Calculated properties

iridium pernitride in P2_1/c, No. 14 by r2SCAN -> mean Bader charge (Ir) 1.33 e, mean Bader charge (N) -0.67 e
C11H17NO3S in P-1 by r2SCAN+rVV10 -> mean Bader charge (C) 0.05 e, mean Bader charge (H) 0.10 e, mean Bader charge (O) -1.33 e, mean Bader charge (N) -1.49 e, mean Bader charge (S) 3.23 e
TlBS2 in R-3m, No. 166 by r2SCAN -> mean Bader charge (Tl) 0.62 e, mean Bader charge (B) 1.63 e, mean Bader charge (S) -1.13 e
BTe3O3F15 in P63/m by r2SCAN+rVV10 -> mean Bader charge (B) 2.44 e, mean Bader charge (Te) 3.83 e, mean Bader charge (O) -1.38 e, mean Bader charge (F) -0.65 e
CoPaLi2H8 in P2/m, No. 10 by r2SCAN -> mean Bader charge (Li) 0.87 e, mean Bader charge (Pa) 2.14 e, mean Bader charge (Co) 0.28 e, mean Bader charge (H) -0.52 e
AuPd4Ti3 in Pmma, No. 51 by r2SCAN -> mean Bader charge (Ti) 1.35 e, mean Bader charge (Pd) -0.85 e, mean Bader charge (Au) -0.66 e
AuSr8P5 in I-4, No. 82 by r2SCAN+rVV10 -> mean Bader charge (Sr) 1.39 e, mean Bader charge (Au) -1.07 e, mean Bader charge (P) -2.01 e
Ga3Cr4Zr2N3 in C2/c, No. 15 by r2SCAN -> mean Bader charge (Zr) 1.64 e, mean Bader charge (Cr) 0.95 e, mean Bader charge (Ga) -0.69 e, mean Bader charge (N) -1.67 e
CdKCs2F5 in Immm, No. 71 by r2SCAN -> mean Bader charge (Cs) 0.89 e, mean Bader charge (K) 0.92 e, mean Bader charge (Cd) 1.46 e, mean Bader charge (F) -0.83 e
CrIn2Cl4 in I4/mmm, No. 139 by r2SCAN+U+rVV10 -> mean Bader charge (In) 0.83 e, mean Bader charge (Cr) 1.37 e, mean Bader charge (Cl) -0.76 e
CuBaCl3 in P2_1/c, No. 14 by r2SCAN+rVV10 -> mean Bader charge (Ba) 1.61 e, mean Bader charge (Cu) 0.55 e, mean Bader charge (Cl) -0.72 e
NiCo5 in P-62m, No. 189 by r2SCAN -> mean Bader charge (Co) 0.04 e, mean Bader charge (Ni) -0.18 e
Sc6Co2Ga in Immm by r2SCAN -> mean Bader charge (Sc) 1.17 e, mean Bader charge (Co) -2.33 e, mean Bader charge (Ga) -2.38 e
Ba2CuZn2P3 in P63/mmc by r2SCAN -> mean Bader charge (Ba) 1.31 e, mean Bader charge (Cu) -0.01 e, mean Bader charge (Zn) 0.62 e, mean Bader charge (P) -1.28 e
Rb2UBr6 in P21/c by r2SCAN+U -> mean Bader charge (Rb) 0.87 e, mean Bader charge (U) 2.25 e, mean Bader charge (Br) -0.67 e
InBi2O4Br in P4/mmm, No. 123 by r2SCAN -> mean Bader charge (Bi) 1.85 e, mean Bader charge (In) 2.01 e, mean Bader charge (O) -1.25 e, mean Bader charge (Br) -0.73 e
PdCa6Si2 in P-62m, No. 189 by r2SCAN -> mean Bader charge (Ca) 1.28 e, mean Bader charge (Pd) -2.67 e, mean Bader charge (Si) -2.50 e
Mg3CuAu4 in P4/mmm by r2SCAN -> mean Bader charge (Mg) 1.63 e, mean Bader charge (Cu) 0.29 e, mean Bader charge (Au) -1.29 e
magnesium telluride in I4/m, No. 87 by r2SCAN+rVV10 -> mean Bader charge (Mg) 1.61 e, mean Bader charge (Te) -1.61 e
AgHgPS4 in Pc by r2SCAN -> mean Bader charge (Ag) 0.46 e, mean Bader charge (Hg) 0.60 e, mean Bader charge (P) 1.48 e, mean Bader charge (S) -0.64 e
ZnAgSr in Pnma, No. 62 by r2SCAN -> mean Bader charge (Sr) 1.33 e, mean Bader charge (Ag) -0.94 e, mean Bader charge (Zn) -0.39 e
Ag5Cu in C2/m, No. 12 by r2SCAN -> mean Bader charge (Cu) 0.11 e, mean Bader charge (Ag) -0.02 e
RaCs2Br4 in I-42d, No. 122 by r2SCAN+rVV10 -> mean Bader charge (Cs) 0.82 e, mean Bader charge (Ra) 1.61 e, mean Bader charge (Br) -0.81 e
Al2Ni2Ba in P4/nmm, No. 129 by r2SCAN -> mean Bader charge (Ba) 1.18 e, mean Bader charge (Ni) -1.77 e, mean Bader charge (Al) 1.18 e